Calculated properties

DFT-r2SCAN predicts that an Ag dopant on a Pt site in monoclinic BPtRh2Sc (P2/m, no. 10) (1 in 6) has a lattice parameter a of 4.148 Å, a b of 4.127 Å, a unit-cell parameter c of 4.128 Å, an average distance from the dopant site to its 2 nearest neighbors of 2.099 Å and a relative variation of the volume per atom of 0.624 %. HISS gives tetragonal Au2EuGe2 (I4/mmm, no. 139) a net magnetic moment μ of 1.40 μ_B/atom. PET-MAD-S 1.6 (machine-learned potential) predicts that rhombohedral aluminum sulfide (R-3c, no. 167) has a bulk modulus B0 of 108 GPa. DFT-PBEsol gives monoclinic Ag6SrZn6 (C2/m, no. 12) a N(E) within ~0.4 eV of EF of 0.324 states/eV per atom. DFT-HSE06 gives the (010) surface of Ca3Ni2Ga4 (C2/m) (8.6 Å film) a N(E) within ~0.2 eV of EF of 0.365 states/eV per atom. PET-OMat-S (machine-learned potential) predicts that the (111) cubic BCo6Hf2 surface (Fm-3m, no. 225) (17.2 Å film) has a surface energy per unit area of 2.28 J/m2. HSE12s gives the (010) surface of imiterite (Ag2HgS2) (P21/c) (7.9 Å film) a CBM depth below vacuum of 4.22 eV. DFT-r2SCAN gives the (100) surface of Pd7InGe2 (I4/mmm) (8.0 Å film) (remark: doubtful) a N(E) within ~0.2 eV of EF of 0.303 states/eV per atom. DFT-r2SCAN gives hexagonal C3SbTi4 (P63/mmc, no. 194) a N(E) within ~0.4 eV of EF of 0.397 states/eV per atom. DFT-PBEsol gives the (11-20) rhombohedral Fe3Ga2 surface (R-3m, no. 166) (6.1 Å film) a N(E) within ~0.2 eV of EF of 0.951 states/eV per atom, a spin polarisation near the Fermi level of -46.75 % and a largest single-site spin moment (m_max) of 2.495 Bohr magnetons. DFT (LDA) predicts that orthorhombic N6OP4 (Pnnm, no. 58) has a calculated largest spacing between adjacent energy levels near the Fermi level of 4.406 eV and a calculated HOMO-LUMO energy gap ΔEHL of 4.406 eV. DFT-HSE06 predicts that neutral antisite Sb on the Ga sublattice in orthorhombic Ga2Hf5Sb (Fmmm, no. 69) (32-atom cell) has a N(E) within ~0.4 eV of EF of 0.695 states/eV per atom. DFT-r2SCAN gives Y2Pt10Al3Ga (Amm2) an average bond length from Ga to its 12 closest atoms of 2.705 Å. r²SCAN+rVV10 predicts that neutral antisite Ti on the Ni sublattice in orthorhombic Ge4Hf2Ni4Ti (Immm, no. 71) (33-atom cell) has a N(E) within ~0.4 eV of EF of 0.513 states/eV per atom. DFT-PBEsol predicts that a neutral B vacancy in tetragonal BSe4Y5 (I4/m, no. 87) (40-atom cell, from the pure elements) has a defect formation enthalpy ΔHf of 1.08 eV. DFT-r2SCAN predicts that the (100) tetragonal CoRh2Sb surface (7.9 Å film) has an electron work function of 4.52 eV.